DFT results

CaIrSn (P-62m, #189) by MACE-MPA-0 (machine-learned potential) → mean atomic volume 22 Å³/atom
V2CdCl6 (C2/m, #12) by HSE06 (remark: not the ground state) → largest atomic spin magnetic moment 2.643 Bohr magnetons
(110)-oriented Mg4Pd5Au surface (P4/mmm, #123), 6.8 Å film by PBEsol → work function 4.4 eV
CdZn3Se3Te (P3m1, #156) by Stillinger-Weber (force field) → isotropic shear modulus μ (Hill approximation) 28.41 GPa, Hill-averaged Young's modulus 74.68 GPa, second-order elastic constant C11 121.2 GPa, second-order elastic constant C12 55.38 GPa, second-order elastic constant C13 40.94 GPa, second-order elastic constant C33 95.02 GPa
KGeTe3 (P-1, #2) by PBEsol → isotropic shear modulus μ (Hill approximation) 6.82 GPa, Hill-averaged Young's modulus 17.94 GPa, νH 0.316, longitudinal acoustic velocity (polycrystalline average) 2.309 km s⁻¹, aggregate shear-wave velocity VS 1.198 km s⁻¹
BaZnP, (010)-oriented slab, about 12 Å thick (on the ordered crystal's own axes) by HSE06 (remark: doubtful: this k-mesh is coarse for a metal) → ionization potential (IP) 3.1 eV
La4Zn3Si5 (P-6m2, #187), silver-for-zinc substitution (AgZn) (site 1 of 2), 1 in 9 by r2SCAN (remark: doubtful) → ΔE_sub 0.4 eV
AmOCl (P4/nmm, #129), iodine-for-chlorine substitution (ICl), 1 in 8 by PBEsol → ΔE_sub 1.4 eV